{"compound": "Zn_Si defect near the interface between amorphous SiO2 and the amorphous InGaZnO4 beneath it", "system": "z = 1.1 Å into a-SiO2 (z = 0 at interface 1), bonding neighbors: 4 O", "method": "HSE06", "remark": "one site in one model; includes a wider rearrangement of the stack; involves a charge at which the stack's own anions bond to each other; not converged with the cell's size; this method missed its lab check", "Fermi level above the amorphous InGaZnO4 VBM at which charge states +1 and 0 have equal formation energy [eV]": 0.64, "(+1/0) charge transition level below the CBM of amorphous InGaZnO4 [eV]": 1.99, "Fermi level above the amorphous SiO2 VBM at which charge states +1 and 0 have equal formation energy [eV]": 1.09, "(+1/0) charge transition level below the CBM of amorphous SiO2 [eV]": 6.38, "Fermi level above the amorphous InGaZnO4 VBM at which charge states 0 and -2 have equal formation energy [eV]": 1.30, "(0/-2) charge transition level below the CBM of amorphous InGaZnO4 [eV]": 1.33}
{"compound": "bare ruthenium (0001) substrate", "system": "band of the up-and-down vibration of H bonded to three Ru (one mode per cell) at the reacting site after the step NH2* → NH* + H* (earlier: NH2 is adsorbed alone), computational cell 1.0 nm² in area", "method": "PBEsol", "remark": "such values missed their lab check in r2SCAN+rVV10; the product may have lower forms", "harmonic frequency ω [1/cm]": 1201}
{"compound": "excess Fe atom dissolved in fluorosilicate glass (SiOF) at 7% F", "system": "in charge state +1, mean value across supercells", "method": "r2SCAN", "remark": "not checked against measurements; the glass is a bond-switching model", "energy barrier to migrate 10 Å from the most stable site [eV]": 0.57}
{"compound": "tetragonal PbTiO3", "space_group": "P4mm", "system": "interstitial Ag", "method": "r2SCAN with HSE06 band edges", "remark": "a lower state may be missing; less sure for a partly filled d or f shell; the host's gap is unsure", "trap level Et − Ev (3+/+) [eV]": 0.65, "trap depth Ec − Et (3+/+) [eV]": 2.41}
{"compound": "amorphous In-Ga-Zn-O (In:Ga:Zn = 2:3:1)", "system": "Ga atom (bonded to 4 O; to 5 O without the defect; 2.79 Å from the defect) at an O vacancy (charge +2; the missing O was bonded to 2 In and 1 Ga; nearest metals In at 2.1 Å, In at 2.4 Å, Ga at 2.8 Å, Ga at 3.1 Å and Zn at 3.3 Å)", "method": "r2SCAN", "remark": "not checked against measurements; a learned potential made the glass; includes a lasting rearrangement of the glass; without the cell's charged background, about 0.2 eV higher per unit of positive charge; with the core hole its sign may differ", "initial-state Ga 1s binding energy relative to the average for gallium in the defect-free film [eV]": -0.07, "initial-state chemical shift of the Ga 1s XPS binding energy from the same atom's defect-free value [eV]": -0.29}
{"compound": "CH2CH2OH on ethylbenzene-modified Mo(110) (1.7 ethylbenzene molecules nm⁻²)", "system": "1.75 nm² cell, PhEt: ethylbenzene", "method": "r2SCAN+rVV10//rev-vdW-DF2", "remark": "the same calculation in rev-vdW-DF2 missed its lab check on clean surfaces; the search may have missed a lower arrangement of the layer; the clean surface was searched harder than the layer; the clean surface's cell may differ in width", "coverage-induced change in adsorption energy from the clean surface (positive if weaker) [eV]": 0.33}
{"compound": "reaction Rh(EtCp)(cod)* → Rh(cyclo[CH2CH2CHCHCH2CHCHCH])(EtCp)* + H* on Rh(211) precovered with 7.9 NH per nm²", "system": "1.78 nm² cell, cod: 1,5-cyclooctadiene", "method": "harmonic transition-state theory on RPBE//rev-vdW-DF2", "remark": "may be too fast, as any rise to the separated fragments isn't counted; the reactant is unbound in this method, so this means little", "log10 of the rate constant of the forward reaction in s⁻¹ at 200 °C": -1.2, "log10 of the rate constant of the forward reaction in s⁻¹ at 300 °C": 1.2, "log10 of the rate constant of the forward reaction in s⁻¹ at 400 °C": 2.9}
{"compound": "first transition state in the aqueous cleavage of the Si-O bond of Si(OH)3-OC(O)CH3 (a cluster model of deposited SiO2) by HF", "system": "3 further explicit waters, etchant at 1 mol/L, associative path; at this point: Si-F forms and 2 H transfers", "method": "B3LYP-D4/C-PCM", "interatomic distance r(Si-O) for the bond to the departing group [Å]": 1.709, "abs(ν_imag) [1/cm]": 187, "Si···F distance for the bond being formed [Å]": 2.280, "angle between the forming bond and the leaving-group bond [degrees]": 176}
{"compound": "Al5Mo", "space_group": "#167", "system": "interstitial nitrogen atom neighboring an aluminum-site vacancy, V_Al on the 18e site", "method": "LAK + defect scattering theory", "remark": "not checked against measurements; probably only metastable against splitting into two defects", "orientationally averaged specific residual resistivity (dilute limit) [μΩ cm per at.%]": 29.7}
{"compound": "a-InGaZnO4 at a low density of 5.24 g/cm³", "system": "O atom (of a hydroxyl; neighbours In at 2.02 Å (which has 4 O), In at 2.12 Å (5 O); H at 0.996 Å; 1.0 Å from the defect) at interstitial H (charge +1; as a hydroxyl; nearest metals Zn at 2.4 Å, In at 2.5 Å, In at 2.7 Å, In at 2.7 Å and Zn at 3.6 Å), convolved with a 1 eV broadening function, energies calibrated on the observed peak of ZnO", "method": "r2SCAN with half a core hole", "remark": "such values missed their lab check; a learned potential made the glass", "O K-edge absorption onset at a cross section of 0.25 Mb [eV]": 532.63, "centroid energy of the O K-edge absorption spectrum between 528 and 548 eV [eV]": 540.25, "1st peak energy in O K-XANES (of 3 peaks) [eV]": 534.0, "O K-edge photoabsorption peak location (no. 2 of 3) [eV]": 539.6, "energy of the 3rd of 3 peaks in the O K-edge XAS spectrum [eV]": 541.4}
{"compound": "cubic Y2O3", "system": "yttrium-site copper, charge -1, spin 1/2, on the Y site with 6 O at a mean 2.28 Å, about C1 symmetry, nucleus: O with 1 Cu at 2.05 Å and 3 Y at 2.24 to 2.33 Å, 2.05 Å from the atom with the most spin", "method": "HSE06", "smallest-magnitude principal value of the ¹⁷O hyperfine tensor [MHz]": -11.5, "¹⁷O HFC principal value Aii (second largest in magnitude) [MHz]": -11.6, "¹⁷O A-tensor eigenvalue of largest magnitude [MHz]": -34.9, "core-polarization contribution to the ¹⁷O isotropic hyperfine coupling constant [MHz]": 5.66}
{"compound": "single Al adatom on Ag(111) with both in-plane lattice constants reduced by 1.5%", "method": "PBEsol", "remark": "not checked against measurements", "surface migration energy by the hopping mechanism, easiest direction [eV]": 0.071}
{"compound": "α-cristobalite SiO2(101) with 4.9 single silanols per nm²", "system": "O atom (in C2H6GaO3; bonded to O and Ga; accepting an H bond from O) of the adsorbed product of the step O-GaMe2* + O3 → O-GaMe(OOOMe)* (earlier: GaMe3 binds at O-H and loses Me as CH4), coverage 0.61 per nm²", "method": "PBEsol ΔSCF on r2SCAN+rVV10 geometries", "remark": "not checked against measurements; the product may have lower forms", "O 1s binding energy shift relative to O bonded to O in gas-phase O3 [eV]": -3.94}
{"compound": "NbB2", "space_group": "P6/mmm", "system": "Ir migration by the vacancy mechanism, on Nb's site, paired with a vacancy of Nb", "method": "optB86b-vdW on r2SCAN geometries", "remark": "not checked against measurements", "impurity–vacancy binding energy (positive if attractive) [eV]": 0.19}
{"compound": "SiHF2* → SiF2* + H* on Pt(111)", "method": "harmonic transition-state theory on r2SCAN+rVV10//rev-vdW-DF2", "remark": "the same calculation in rev-vdW-DF2 missed its lab check on barriers; the saddle is mainly another motion than the bond's breaking", "log10 of the rate constant of the forward reaction in s⁻¹ at 200 °C": 11.9, "log10 of the rate constant of the forward reaction in s⁻¹ at 300 °C": 11.9, "log10 of the rate constant of the forward reaction in s⁻¹ at 400 °C": 12.0, "lg(k_rev/s⁻¹) at 300 °C, site-normalised, unit coverages": 0.8}
{"compound": "amorphous In-Ga-Zn-O (In:Ga:Zn = 1:4:1)", "system": "Ga atom (bonded to 4 O; 3.47 Å from the defect) at an O vacancy (charge +2; the missing O was bonded to 3 Ga; nearest metals Ga at 2.4 Å, Ga at 2.7 Å, Ga at 2.9 Å, Ga at 3.3 Å and Ga at 3.5 Å)", "method": "HSE06 on r2SCAN geometries", "remark": "such values missed their lab check; a learned potential made the glass", "quadrupole interaction constant C_Q of the ⁷¹Ga nucleus [MHz]": 13.6}
{"compound": "B3 AlP", "system": "phosphorus-site boron, neutral defect with 2 unpaired electrons", "method": "r2SCAN", "remark": "rough, as its electronic state depends on the k-points", "off-center displacement of B [Å]": 0.03}
{"compound": "(Zn, Ti)-codoped Al0.67Sc0.33N in the rocksalt structure (2.08% and 2.08% of cation sites, respectively)", "system": "unstressed, disorder represented by a single Al30Sc16TiZnN48 quasirandom cell", "method": "r2SCAN", "remark": "the same calculation in r2SCAN+rVV10 missed its lab check", "ΔE vs. wurtzite (B4) [meV per formula unit]": 145.8}
{"compound": "α-AlF3(01-12) with one added AlF3 unit", "system": "ligand transfer F* + TiCl4 → Cl* + TiFCl3, which hands Cl to the added Al atom (originally bonded to 5 F; already with 1 Cl in place of as many F), 1.92 nm² cell", "method": "HSE06-D3(BJ)//r2SCAN+rVV10", "remark": "r2SCAN+rVV10 missed its lab check on barriers; a higher saddle may lie on the way; a lower path may exist; the barrier may be largely the molecule's release from another site", "reaction barrier with respect to the adsorbed reactant [eV]": 1.69, "ΔETS (relative to the separated reactants) [eV]": 0.14, "ETS − E_products(ads) [eV]": 1.62, "overall activation energy with desorption included, taken as the largest climb from any state to a later one [eV]": 1.85}
{"compound": "H interstitial in amorphous In-Ga-Sn-O (In:Ga:Sn = 4:1:1)", "system": "sample #3, 155 atoms", "method": "HISS + transition-state theory with r2SCAN prefactors", "remark": "a learned potential made the glass; the activation energy is too high, to judge by measurements on In-Ga-Zn oxides", "Arrhenius Ea of defect diffusivity D, charge +1, 100–400 °C [eV]": 1.38, "log10 of the Arrhenius prefactor of the diffusivity in cm²/s for charge +1 between 100 and 400 °C": -1.3}
{"compound": "amorphous In-Ga-Zn oxide (In:Ga:Zn = 3:2:1)", "system": "O atom (bonded to 2 In and 2 Ga; 2.74 Å from the defect) at interstitial H (charge +1; as a hydroxyl; nearest metals Ga at 2.4 Å, Ga at 2.6 Å, Ga at 2.6 Å, In at 2.6 Å and In at 2.9 Å)", "method": "r2SCAN", "remark": "such values missed their lab check; a learned potential made the glass", "C_Q(¹⁷O) [MHz]": -2.38, "quadrupolar asymmetry parameter ηQ": 0.40}
{"compound": "the reaction Co(tmeda)Cl2* + AlCl3* → Co(tmeda)Cl* + AlCl4* on Al/Co-terminated CoAl(110)", "system": "tmeda: tetramethylethylenediamine", "method": "harmonic transition-state theory on RPBE//rev-vdW-DF2", "remark": "may include the slab's own magnetism; the program warned about an electronic state; a lower minimum lies just before the saddle; only an estimate, as no saddle converged; further bonds break past the saddle", "200 °C forward rate constant per site at unit coverages, log10(k/s⁻¹)": 1.3, "300 °C forward rate constant per site at unit coverages, log10(k/s⁻¹)": 3.0, "400 °C forward rate constant per site at unit coverages, log10(k/s⁻¹)": 4.1}
{"compound": "orthorhombic Hf0.5Zr0.5O2 between TiN(111) electrodes with 5.6 more O per nm²", "system": "O atom (bonded to 2 Hf at 2.11 to 2.33 Å, 1 Zr at 2.21 Å and 1 La at 2.36 Å; bonded to the added La; 4.1 Å into the orthorhombic Hf0.5Zr0.5O2 from the electrode's outer plane that the polarization points away from) at La on Zr's site (2.9 Å into the orthorhombic Hf0.5Zr0.5O2 from the electrode's outer plane that the polarization points away from) in a stack", "method": "PBEsol ΔSCF on r2SCAN geometries", "remark": "atoms' shifts narrowly missed their lab check; one small model of the interface; the oxide has a head-to-head domain wall; the oxide's binding energies are probably too high", "O 1s BE (vs. EF, calibrated to one measured line) [eV]": 531.34}
{"compound": "BN", "system": "recoil event initiated on the nitrogen sublattice, hexagonal BN structure, bonded to 3 B, 192-atom cell at 0 K, at r2SCAN+rVV10's lattice, kicked about 3° off [0001], 88° from pointing at a bonded neighbour, on a line that passes 0.2 Å from the B atom 3.2 Å ahead", "method": "r2SCAN molecular dynamics", "remark": "not checked against measurements", "excess energy of the relaxed damaged cell over the undamaged cell following a recoil of 32.6 eV [eV]": 10.12, "excess energy of the relaxed damaged cell over the undamaged cell following a recoil of 35.7 eV [eV]": 10.13}